tantalum tungsten nitride (TaWN2) (space group P-6m2), (11-20) face, 5.8 Å thick layer by DFT-PBE => workfunction 4.5 eV
Ni2Cu2Al3 intermetallic (space group C2/m), (001) face, 5.9 Å thick layer by DFT-PBE => workfunction 4.4 eV
MoReS3Se (space group Pm), isolated sheet, thickness 1 layer by rev-vdW-DF2 (remark: doubtful) => workfunction 4.4 eV
AlB2-type ZrB2 (space group P6/mmm), (11-20) surface, 7.9 Å film by DFT-PBEsol => workfunction 4.0 eV; vs experiment: ZrB2 (P6/mmm): work function = 3.67 eV (extrapolated to 0 K; increases linearly with temperature, thermionic emission)